Simulation summary

interstitial H in amorphous In-Zn oxide (In:Zn = 1:2) (Fermi level at the conduction band minimum, against ½H2) was studied in HISS (remark: a learned potential made the glass; the activation energy is too high, to judge by measurements), where its standard deviation over samples of the lowest formation energy plus long-range migration barrier (charge +1) equals 0.15 eV.
interstitial H in amorphous In-W-O with an In/W atomic ratio of 14/1 (E_F = E_CBM, μ = ½E(H₂)) was studied in HSE06 (relaxed in HSE06) (remark: a learned potential made the glass; the activation energy is too high, to judge by measurements on In-Ga-Zn oxides), where its standard deviation over samples of the lowest formation energy plus long-range migration barrier (charge +1) equals 0.11 eV.
oxygen vacancy (V_O) in amorphous indium gallium zinc oxide with In:Ga:Zn = 3:1:1 (E_F = E_CBM, μ = ½E(O₂)) was studied in HSE06 (relaxed in HSE06) (remark: a learned potential made the glass; not checked against measurements), where its standard deviation over samples of the lowest formation energy plus long-range migration barrier (charge +2) equals 0.31 eV.